Calculated properties

formula & symmetry & theory & position of the Cr³⁺ ⁴T_2 absorption band [eV] & Cr³⁺ ⁴T1(F) band energy [eV] \\
\hline
Ga₄(P₂O₇)₃ & P2₁2₁2 & NEVPT2 & 1.90 & 2.89 \\
calcite-type gallium orthoborate & R3̄c & NEVPT2 & 2.11 & 3.13 \\